DFT results

Ru₂FeB₃ [R32] / PET-OMat-S (machine-learned potential) / heat of formation: -0.24 eV atom⁻¹